Calculated properties

When BaSi6ON8 (space group Imm2, #44) is calculated with derived from diffusion Monte Carlo on cohesion (with LDA's fixed nodes) and from the RPA on formation and cohesion (on r²SCAN's orbitals), the cohesive-energy deficit in the random-phase approximation (RPA) is 0.27 eV atom⁻¹. We ran derived from diffusion Monte Carlo on cohesion (with LDA's fixed nodes) and from the RPA on formation and cohesion (on r²SCAN's orbitals) on Al2BeS4 (space group I-42m, #121) and found that its cohesive-energy deficit in the random-phase approximation (RPA) is 0.19 eV atom⁻¹. When Al2CaO4 (space group P2_1/m, #11) is calculated with derived from diffusion Monte Carlo on cohesion (with LDA's fixed nodes) and from the RPA on formation and cohesion (on r²SCAN's orbitals), the cohesive-energy deficit in the random-phase approximation (RPA) is 0.27 eV atom⁻¹. When SiAs4S8 (space group F-43m) is calculated with derived from diffusion Monte Carlo on cohesion (with LDA's fixed nodes) and from the RPA on formation and cohesion (on r²SCAN's orbitals), the cohesive-energy deficit in the random-phase approximation (RPA) is 0.07 eV atom⁻¹. When NaAl(CO3)(OH)2 (space group Imma) is calculated with derived from diffusion Monte Carlo on cohesion (with LDA's fixed nodes) and from the RPA on formation and cohesion (on r²SCAN's orbitals), the cohesive-energy deficit in the random-phase approximation (RPA) is 0.25 eV atom⁻¹. When ordered Ba0.8Sr0.2O (space group I4/m, #87) is calculated with derived from diffusion Monte Carlo on cohesion (with LDA's fixed nodes) and from the RPA on formation and cohesion (on r²SCAN's orbitals), the cohesive-energy deficit in the random-phase approximation (RPA) is 0.22 eV atom⁻¹. We ran derived from diffusion Monte Carlo on cohesion (with LDA's fixed nodes) and from the RPA on formation and cohesion (on r²SCAN's orbitals) on Al17O21N3 (space group P1, #1) and found that its cohesive-energy deficit in the random-phase approximation (RPA) is 0.30 eV atom⁻¹. When Ba3Si6O12N2 (space group P-3, #147) is calculated with derived from diffusion Monte Carlo on cohesion (with LDA's fixed nodes) and from the RPA on formation and cohesion (on r²SCAN's orbitals), the cohesive-energy deficit in the random-phase approximation (RPA) is 0.24 eV atom⁻¹. We ran derived from diffusion Monte Carlo on cohesion (with LDA's fixed nodes) and from the RPA on formation and cohesion (on r²SCAN's orbitals) on C5H11PN2F4 (space group P-1, #2) and found that its cohesive-energy deficit in the random-phase approximation (RPA) is 0.23 eV atom⁻¹. We ran derived from diffusion Monte Carlo on cohesion (with LDA's fixed nodes) and from the RPA on formation and cohesion (on r²SCAN's orbitals) on TeSe2 (space group C2, #5) and found that its cohesive-energy deficit in the random-phase approximation (RPA) is 0.09 eV atom⁻¹. We ran derived from diffusion Monte Carlo on cohesion (with LDA's fixed nodes) and from the RPA on formation and cohesion (on r²SCAN's orbitals) on orthorhombic SiS2 and found that its cohesive-energy deficit in the random-phase approximation (RPA) is 0.23 eV atom⁻¹. When Sb2O5 (space group C2/c) is calculated with derived from diffusion Monte Carlo on cohesion (with LDA's fixed nodes) and from the RPA on formation and cohesion (on r²SCAN's orbitals), the cohesive-energy deficit in the random-phase approximation (RPA) is 0.30 eV atom⁻¹. When AlSiSe3 (space group P-31m, #162) is calculated with derived from diffusion Monte Carlo on cohesion (with LDA's fixed nodes) and from the RPA on formation and cohesion (on r²SCAN's orbitals), the cohesive-energy deficit in the random-phase approximation (RPA) is 0.21 eV atom⁻¹. We ran derived from diffusion Monte Carlo on cohesion (with LDA's fixed nodes) and from the RPA on formation and cohesion (on r²SCAN's orbitals) on ordered MgTe0.2Se0.8 (space group I-4m2, #119) and found that its cohesive-energy deficit in the random-phase approximation (RPA) is 0.17 eV atom⁻¹. We ran derived from diffusion Monte Carlo on cohesion (with LDA's fixed nodes) and from the RPA on formation and cohesion (on r²SCAN's orbitals) on Ca2SrBaSi2O8 (space group P-3, #147) and found that its cohesive-energy deficit in the random-phase approximation (RPA) is 0.28 eV atom⁻¹. When BaSeF (space group Cmce, #64) is calculated with derived from diffusion Monte Carlo on cohesion (with LDA's fixed nodes) and from the RPA on formation and cohesion (on r²SCAN's orbitals), the cohesive-energy deficit in the random-phase approximation (RPA) is 0.18 eV atom⁻¹.